Calculated properties

| Compound | Symmetry | System | Functional | Remark | Result |
|---|---|---|---|---|---|
| clean Ir(111) | - | ordered monolayer of the alkyne C20H38 (R-C≡CH → RCC* + ½ H2, R = octadecyl), 3.93 molecules per square nanometre, with 1 in the computational cell | rev-vdW-DF2 | - | number of gauche defects in the tails 0 per cell; mean number of surface anchoring bonds 5 per molecule; average C–Ir bond length (molecule–surface) 2.16 Å |
| hafnon (hafnium silicate) | - | Y–Y complex (Y_Hf–Y_Hf), charge 0, spin 1, about C2h symmetry, nucleus: Hf with 8 O at 2.10 to 2.30 Å, 4.14 Å from the atom with the most spin, mean of 2 alike | DD-PBE0 on HSE06 geometries | - | Voronoi atomic spin population ρ 0.000 electrons |
| bare Cu2O(111) surface | - | ordered monolayer of the carboxylic acid C5H10O2 (R-COOH → RCOO* + H*, R = butyl, H* on a surface anion), 4.84 molecules per square nanometre, with 3 in the computational cell | optB88-vdW on rev-vdW-DF2 geometries | this kind of calculation missed its lab check; such changes were mostly too negative; a non-stoichiometric surface may be more stable; not every molecule is bonded to the surface; protons moved, so the layer isn't quite the equation's product; includes a rearrangement of the surface | ΔWF upon coating (vacuum-level offset, band bending not included) -1.54 eV |
| RuSi | Pm-3m | in tension along [210], other stresses relaxed | DFT (PBEsol) | not checked against measurements; in r2SCAN an instability sets in before the peak | nominal tensile strain at the stress maximum 17.5 % |
| non-crystalline In–Ga–Zn oxide with [In]:[Ga]:[Zn] = 1:3:2 | - | Zn atom (bonded to 4 O; 2.44 Å from the defect) at interstitial H (charge +1; as a hydroxyl; nearest metals Zn at 2.2 Å, Zn at 2.4 Å, In at 2.6 Å, Zn at 2.6 Å and Ga at 2.9 Å) | r2SCAN meta-GGA | such values missed their lab check; a learned potential made the glass | nuclear quadrupole coupling constant C_Q of ⁶⁷Zn 13.5 MHz; EFG asymmetry parameter η 0.60 |
| amorphous In-Zn oxide (In:Zn = 1:1) | - | Zn atom (bonded to 4 O and 1 H; to 4 O without the defect; 1.83 Å from the defect) at interstitial H (charge -1; as H on metal; nearest metals Zn at 1.7 Å, Zn at 1.8 Å, Zn at 2.8 Å, Zn at 3.1 Å and In at 3.5 Å) | r2SCAN meta-GGA | such values missed their lab check; a learned potential made the glass; usually not the lowest form at this charge | nuclear quadrupole coupling constant C_Q of ⁶⁷Zn -5.4 MHz; EFG asymmetry parameter η 0.40 |
| β-gallium oxide | C2/m | Si–Li complex (Si_Ga–Li_Ga), charge +1, spin 1, on the Ga site with 4 O at a mean 1.84 Å and the Ga site with 4 O at a mean 1.84 Å, about C1 symmetry, nucleus: O with 1 Li at 1.97 Å and 2 Ga at 2.00 to 2.03 Å, with the most spin | DD-PBE0 on HSE06 geometries | - | isotropic hyperfine interaction with the oxygen-17 nucleus -25.3 MHz; electron–nuclear dipolar coupling constant T for ¹⁷O (A∥ = A_iso + 2T) -67.7 MHz; e²qQ/h for ¹⁷O -14.9 MHz; Voronoi atomic spin population ρ 0.934 electrons |
| non-crystalline In–Ga–Zn oxide with [In]:[Ga]:[Zn] = 4:1:1 | - | O atom (bonded to 2 In and 1 Ga; 3.02 Å from the defect) at interstitial H (charge -1; as H on metal; nearest metals Zn at 1.7 Å, In at 1.9 Å, In at 3.1 Å, Zn at 3.2 Å and In at 3.2 Å) | r2SCAN meta-GGA | such values missed their lab check; a learned potential made the glass; usually not the lowest form at this charge | ¹⁷O NMR quadrupolar coupling parameter C_Q 5.50 MHz; EFG asymmetry parameter η 0.54 |
| water molecule added to amorphous gallium–zinc oxide (Ga:Zn = 1:2), either intact or as two hydroxyl groups | - | at a site beside a void where it rests at charge 0 as two hydroxyls, with O bonded to Ga at 1.90 Å, Zn at 2.03 Å, Zn at 2.44 Å, and O bonded to Zn at 1.99 Å, Zn at 2.05 Å, Zn at 2.36 Å, Fermi level at the conduction band minimum, against water vapour | DD-PBE0 | a learned potential made the glass; not checked against measurements, and a related check on crystals missed; without dispersion; one site in one model | defect formation energy E^f[X^q] for q = 0 -0.66 eV |
| zinc-blende boron nitride | - | N antisite on the B site (N_B), total magnetic moment 1 μB for q = +1 and 0 μB for q = 0 | DD-r²SCAN | such values missed their lab check | E(q = +1, R_eq of q = 0) − E(q = +1, R_eq of q = +1) 1.03 eV; dimensionless Huang–Rhys coupling constant S for the defect relaxing in charge state +1 from its charge 0 geometry 10; effective phonon energy ħΩ in charge state +1, along the +1/0 configuration coordinate 94 meV; E(q = 0, R_eq of q = +1) − E(q = 0, R_eq of q = 0) 0.99 eV; dimensionless Huang–Rhys coupling constant S for the defect relaxing in charge state 0 from its charge +1 geometry 11; effective phonon energy ħΩ in charge state 0, along the +1/0 configuration coordinate 80 meV |
| ferroelectric orthorhombic hafnium oxide | - | Ta–Sc complex (Ta_Hf–Sc_Hf), charge +1, spin 1/2, about C1 symmetry, nucleus: Ta with 7 O at 1.89 to 2.21 Å, part of the defect, 3.48 Å from the atom with the most spin | HSE06 hybrid DFT | transition-metal guests' couplings missed their lab check; the PAW potential made test molecules' isotropic parts too large; the electron may be partly the host's own; the isotropic part lacks core polarization; in a test radical the isotropic part was over 25% off the all-electron value | isotropic hyperfine coupling constant of ¹⁸¹Ta -0.94 MHz |
| gaseous WO(OH)2 | - | name: dihydroxooxotungsten | G0W0@ωB97X-D3(BJ)//ωB97X-D3(BJ) | not checked against measurements | binding energy of occupied level 7, counted from the highest, with levels of like energy grouped 28.2 eV; binding energy of occupied level 8, counted from the highest, with levels of like energy grouped 31.6 eV |
| aqueous Cd–Te oxidation reaction between H2O2 and the Cd(OH)(H2O)2–TeH molecular cluster model of CdTe | - | extra explicit H2O: 3, etchant: 1 mol/L, reaction type: multistep oxidation | LC-ωPBE-D3(BJ)/SMD//B3LYP-D4 | this method missed its lab check; B3LYP-D4 and ωB97M-V disagree, so the saddle may be misplaced; the metal has fewer neighbors than in many solids, so may react far more easily than its film; the metal may hold too few waters; ωB97M-V's barriers on metals are below measured ones | effective activation Gibbs energy at 25 °C (maximum rise above the lowest preceding minimum, reactants and off-path minima included) 122.4 kJ mol⁻¹; log10 of the per-bond transition state theory rate in s⁻¹ at 25 °C in 1 M etchant -8.6 |
| amorphous gallium-zinc oxide (1:5 Ga:Zn) | - | O atom (neighbours Ga at 1.92 Å (which has 4 O), Zn at 1.97 Å (4 O), Zn at 2.05 Å (4 O), Zn at 2.13 Å (3 O); 2.51 Å from the defect) at an O vacancy holding one H (charge -1; as H on metal; the missing O was bonded to 1 Ga and 3 Zn; nearest metals Ga at 1.6 Å, Zn at 1.8 Å, Zn at 2.1 Å, Zn at 2.7 Å and Ga at 3.2 Å) | HSE06 on r²SCAN geometries | such values missed their lab check; a learned potential made the glass; metals trap two of the electrons, and in HSE06 such forms are almost never as stable as charge +1 | ¹⁷O NMR quadrupolar coupling parameter C_Q -2.63 MHz; EFG asymmetry parameter η 0.52 |
| 4H-silicon carbide | P63mc | C–Mg complex (C_i–Mg_Si), Si(k) site, total magnetization 1 μ_B (q = -1) and 0 μ_B (q = -2) | HSE06 hybrid DFT | such energies were too low in their lab check | E_em for electron capture at q = -1 (vertical, if radiative) 0.13 eV; Franck-Condon photoionization energy for electron release from charge -2 1.14 eV; vertical transition energy for radiative hole capture, initial charge state -2 2.00 eV; vertical optical transition energy for hole ionization at q = -1 3.01 eV |
| Pt in place of one Ta atom 0.6 Å below the N-terminated ε-TaN(10-11) surface | - | - | BEEF-vdW on rescaled rev-vdW-DF2 geometries | the same calculation in rev-vdW-DF2 missed its lab check on pure metals | substitution energy E_sub (Pt on the Ta site, elemental solid reference states) 1.57 eV |
| amorphous In-Ga-Zn oxide (In:Ga:Zn = 1:2:1) | - | hydroxyl's O at an O vacancy holding two H (charge +2) | r2SCAN meta-GGA | such values missed their lab check; a learned potential made the glass; some sites include a lasting rearrangement of the glass | ¹⁷O C_Q magnitude (mean of 8 sites) 5.74 MHz; smallest absolute ¹⁷O quadrupole coupling constant C_Q among 8 sites 4.24 MHz; ¹⁷O NMR quadrupolar coupling magnitude abs(C_Q), highest of 8 sites 6.78 MHz; standard deviation (1σ) of the magnitude of the ¹⁷O quadrupolar coupling constant C_Q over 8 sites 0.74 MHz |
| bare GaAs(110) | - | reaction AsH3(g) → AsH2* + H* (dissociative adsorption; AsH2 goes to the Ga atom and H to the N atom) at two bonded surface atoms (bare Ga and bare N), lateral cell area of 1.35 nm² | r²SCAN+rVV10 | - | zero-point vibrational energy (ZPVE) correction to the barrier height, measured from the adsorbed state -0.12 eV; ZPE correction to the apparent activation barrier, measured from the separated reactants -0.06 eV; ZPE correction to the adsorption energy of the unreacted adsorbed state 0.06 eV; ΔZPE of reaction (separated reactants → product) 0.14 eV |
| orthorhombic antipolar Hf0.5Zr0.5O2 (space group No. 61, Pbca) containing strontium on 6.25% of its cation sites and charge-balancing oxygen vacancies on 3.12% of its O sites | - | in-plane lattice fixed to the polar phase's (001) plane at 0% biaxial strain, most stable orientation of this phase, one Hf15Zr15Sr2O62 special quasirandom structure | r²SCAN+rVV10 | not checked against measurements | energy difference from the polar Pca2_1 film, E − E_film(Pca2_1) -21.5 meV per formula unit |
| siloxane-terminated α-quartz SiO2(0001), bare | - | etch step (*O)3SiF + HF(g) + HF(g) → (*O)2SiF2 + *OH + HF(g) (HF breaking the Si-O back bond, with a second HF as the proton's relay; once the site has reacted with 1 HF), 1.44 nm² slab model | rev-vdW-DF2//r²SCAN+rVV10 | not checked against measurements; a better way to the gas may need less | E_des of the gaseous product 0.30 eV |
| N at the O site near the Al0.25Ga0.75N(0001) interface with Al2O3 on top | - | depth 2.8 Å in a-Al2O3 from interface 1 with the Ga face (0001) of Al0.25Ga0.75N, site with 4 Al neighbours | HSE06 hybrid DFT | one site in one model; this method missed its lab check | isotropic N-14 hyperfine coupling constant of the atom with the largest spin density, charge state +2 37.8 MHz |
| tetragonal P42/nmc Hf0.25Zr0.75O2 with Al substituting 6.25% of the cation sites and charge-compensating vacancies on 1.56% of the O sites | - | relaxed lattice parameters and positions (zero stress), one Zr23Hf7Al2O63 SQS, no configurational averaging | DFT-LDA | not checked against measurements | smallest pseudocubic lattice constant 5.008 Å; length of the middle pseudocubic axis 5.010 Å; largest pseudocubic lattice parameter 5.097 Å |
| amorphous gallium-zinc oxide (2:1 Ga:Zn) | - | Ga atom (bonded to 4 O; 3.20 Å from the defect) at an O vacancy holding two H (charge 0; as two H on metals; the missing O was bonded to 2 Ga and 2 Zn; nearest metals Zn at 1.7 Å, Ga at 2.0 Å, Ga at 2.2 Å, Zn at 2.4 Å and Zn at 3.5 Å) | r2SCAN meta-GGA | such values missed their lab check; a learned potential made the glass | ⁷¹Ga QCC (C_Q) 16.4 MHz; EFG asymmetry parameter η 0.49 |
| intermetallic OsAl | Pm-3m | Sb diffusing by the vacancy mechanism, Al-site substitutional–vacancy pair, vacancy also on the Al site | r2SCAN meta-GGA | not checked against measurements; in the lowest pair an atom of Os has filled the Al vacancy and left its own site empty | solute–vacancy binding energy (positive = attractive) 0.44 eV |
| gaseous SeMe(NHMe) | - | name: methyl(methylamido)selenium | binary-encounter-Bethe (BEB) theory on G0W0 levels//ωB97X-D3(BJ) | not checked against measurements | total ionisation cross section σ_ion for 10 eV electrons 0.462 Å²; total ionisation cross section σ_ion for 12 eV electrons 1.29 Å²; total ionisation cross section σ_ion for 15 eV electrons 2.76 Å²; total ionisation cross section σ_ion for 20 eV electrons 5.78 Å²; total ionisation cross section σ_ion for 30 eV electrons 9.94 Å²; total ionisation cross section σ_ion for 50 eV electrons 13.1 Å² |
| gaseous SnH2(NMe3) | - | name: dihydrido(trimethylamine)tin | binary-encounter-Bethe (BEB) theory on Hartree-Fock orbitals with an ωB97M-V threshold | this method missed its lab check | maximum total electron ionization cross section σ_max 15.7 Å² |
| hydroxylated anatase TiO2(001) (4.7 terminal OH nm⁻²) | - | reaction (O)2Ti(NMe2)2* + H2O → (O)2Ti(NMe2)(OH)* + HNMe2 (co-reactant's ligand exchange; following O-H* + Ti(NMe2)4 → O-Ti(NMe2)3* + HNMe2 and then O-H* + O-Ti(NMe2)3* → (O)2Ti(NMe2)2* + HNMe2; the grafted Ti is bonded to two O of the surface), lateral cell area of 1.28 nm² | transition-state theory on rev-vdW-DF2//r²SCAN+rVV10 | r2SCAN+rVV10 missed its lab check on barriers; the starting fragment isn't quite the equation's | log10 of the reaction rate per free site in s⁻¹ from the gas at 1 Torr and 100 °C 2.1; log10 of the reaction rate per free site in s⁻¹ from the gas at 1 Torr and 200 °C 1.8; log10 of the reaction rate per free site in s⁻¹ from the gas at 1 Torr and 300 °C 1.6; log10 of the reaction rate per free site in s⁻¹ from the gas at 1 Torr and 400 °C 1.5 |
| F/H-terminated GaN(10-10) (one F per surface Ga, one H per surface N) | - | etch step *Ga + *NH + HF(g) + HF(g) → *Ga-F + *NH-H + HF(g) (HF splitting its H-F bond over Ga and NH, with a second HF as the proton's relay), 0.99 nm² slab model | r²SCAN+rVV10 | the saddle covers only a later part of the step | Δμ_⊥ per cell (initial surface → TS, outward positive) -0.04 e Å |
| clean silicon (111) surface with a 2×2 array of adatoms | - | neutral S atom on Si's site, lateral cell area of 1.54 nm² | rev-vdW-DF2//r²SCAN+rVV10 | r2SCAN+rVV10 missed its lab check; includes a rearrangement of the surface | segregation energy from layer 6 to an outermost-layer site under an adatom, negative if favored -1.50 eV; ΔE_seg(6→1, 3-fold site), negative = favourable -1.98 eV; segregation energy from the sixth atomic layer to the second atomic layer, negative if favourable -1.04 eV; E_seg (layer 6 → layer 3), negative if favorable -0.78 eV |
| β-Si3N4(0001) with 6.0 OH and 6.0 NH per nm² | - | band of the symmetric Hf-N stretch of N bonded to two C and Hf (mixed with the rock of CH3 bonded to N; symmetric N-C stretch of CH3 bonded to N; one mode per cell) at the reacting site after the step O-H* + Hf(NMe2)4 → O-Hf(NMe2)3* + HNMe2, 1.5 nm² cell | DFT (PBEsol) | not checked against measurements; the product may have lower forms; less sure, as it couples to atoms that were held | I_IR per cell (E ⊥ surface) 3.3 km/mol |
| a-ZrF4 | - | top Zr atom (originally bonded to 6 F) carrying 2 OCH3 (the surface has 2 F fewer), A = 1.39 nm² per surface cell | r²SCAN+rVV10 | one site of one small amorphous model | net Bader charge on the Zr atom 2.77 e; overall QTAIM (Bader) charge of the ligands -1.10 e; outward movement of the Zr atom -0.15 Å; shortest surface bond of the Zr atom 2.08 Å; remaining back-bond count of the Zr atom to the surface 5 |
| amorphous indium-zinc oxide (1:5 In:Zn) | - | O atom (bonded to 4 Zn; 2.82 Å from the defect) at interstitial H (charge -1; as a hydroxyl; nearest metals Zn at 2.2 Å, Zn at 2.3 Å, Zn at 2.4 Å, Zn at 2.4 Å and Zn at 2.5 Å) | HSE06 on r²SCAN geometries | such values missed their lab check; a learned potential made the glass; metals trap two of the electrons, and in HSE06 such forms are almost never as stable as charge +1; includes a lasting rearrangement of the glass | ¹⁷O NMR quadrupolar coupling parameter C_Q -2.98 MHz |